Simulation summary

[r2SCAN on HSE06 geometries] diamond cubic Si in Fd-3m, interstitial Os, charge +1, spin 1/2, about D2d symmetry, nucleus: Si with 4 Si at 2.35 to 2.36 Å, 4.5 Å from the atom with the most spin, mean of 8 alike (remark: sensitive to the k-mesh): net spin on the atom (in its Voronoi cell) = 0.004 electrons
[r2SCAN on HSE06 geometries] 4H-carborundum, F_C defect, 4H polytype, charge +2, spin 1/2, on the quasi-cubic site of C, about Cs symmetry, nucleus: C with 4 Si at 1.87 to 1.89 Å, 4.55 Å from the atom with the most spin, mean of 2 alike (remark: this charge is never the stable one): net spin on the atom (in its Voronoi cell) = 0.009 electrons
[HSE] beta-trisilicon tetranitride, P_Si defect, charge -2, spin 1/2, about C1 symmetry, nucleus: P with 2 N at 1.73 to 1.76 Å, part of the defect and with the most spin (remark: this charge is never the stable one): net spin on the atom (in its Voronoi cell) = 0.573 electrons, net s spin on the atom (in its PAW sphere) = 0.022 electrons, net p spin on the atom (in its PAW sphere) = 0.352 electrons, net d spin on the atom (in its PAW sphere) = 0.012 electrons
[HSE] monoclinic hafnium(IV) oxide, B_Hf defect, charge +1, spin 1, about C1 symmetry, nucleus: Hf with 7 O at 2.02 to 2.34 Å, 4.03 Å from the atom with the most spin (remark: a lower, rearranged state exists): net spin on the atom (in its Voronoi cell) = -0.015 electrons, net s spin on the atom (in its PAW sphere) = -0.001 electrons, net d spin on the atom (in its PAW sphere) = -0.014 electrons
[r2SCAN on HSE06 geometries] zinc-blende Si₀.₅Ge₀.₅ in F4̄3m, No. 216, Cᵢ defect, an ordered alloy, charge -1, spin 1/2, about Cs symmetry, nucleus: Ge with 4 Si at 2.37 to 2.40 Å, 3.72 Å from the atom with the most spin, mean of 2 alike: net spin on the atom (in its Voronoi cell) = 0.026 electrons
[PBEsol on HSE06 geometries] low quartz (silicon(IV) oxide), As_Si–Fᵢ, charge +1, spin 1/2, about C1 symmetry, nucleus: Si with 4 O at 1.59 to 1.65 Å, 2.88 Å from the atom with the most spin: net spin on the atom (in its Voronoi cell) = 0.003 electrons
[r2SCAN on HSE06 geometries] B4 zinc monoxide, In_Zn–V_Zn, charge +1, spin 1, about Cs symmetry, nucleus: In with 4 O at 1.99 to 2.14 Å, part of the defect, 4.57 Å from the atom with the most spin: net spin on the atom (in its Voronoi cell) = -0.001 electrons
[DD-PBE0 on HSE06 geometries] bixbyite In2O3 in Ia-3, Cu on In's site, charge -1, spin 1/2, on the In site with 6 O at a mean 2.19 Å, about C2 symmetry, nucleus: Cu with 4 O at 1.99 to 2.17 Å, part of the defect and with the most spin: net spin on the atom (in its Voronoi cell) = 0.752 electrons
[r2SCAN on HSE06 geometries] rutile SnO2 in P42/mnm, interstitial O, charge +1, spin 1/2, about C1 symmetry, nucleus: Sn with 6 O at 1.96 to 2.10 Å, 2.09 Å from the atom with the most spin: net spin on the atom (in its Voronoi cell) = 0.000 electrons
[HSE] cubic Y2O3 in Ia-3, vacancy of Y, charge -2, spin 1/2, on the Y site with 6 O at a mean 2.28 Å, about C1 symmetry, nucleus: Y with 6 O at 2.20 to 2.37 Å, 2.29 Å from the atom with the most spin (remark: this charge is never the stable one): net spin on the atom (in its Voronoi cell) = -0.009 electrons, net s spin on the atom (in its PAW sphere) = -0.002 electrons, net p spin on the atom (in its PAW sphere) = -0.005 electrons, net d spin on the atom (in its PAW sphere) = -0.011 electrons, net f spin on the atom (in its PAW sphere) = 0.001 electrons
[r2SCAN on HSE06 geometries] hexagonal La2O3 in P-3m1, vacancy of O next to a vacancy of O, charge -3, spin 3/2, on the O site with 4 La at a mean 2.39 Å and the O site with 4 La at a mean 2.39 Å, about C2h symmetry, nucleus: O with 4 La at 2.33 to 2.44 Å, 4.6 Å from the atom with the most spin, mean of 4 alike (remark: the ground state is unsure): net spin on the atom (in its Voronoi cell) = 0.039 electrons
[DD-PBE0 on HSE06 geometries] sinoite (disilicon dinitride oxide), C_N–V_N, charge -1, spin 1/2, about C1 symmetry, nucleus: Si with 1 O at 1.64 Å and 2 N at 1.72 to 1.75 Å, with the most spin: net spin on the atom (in its Voronoi cell) = 0.421 electrons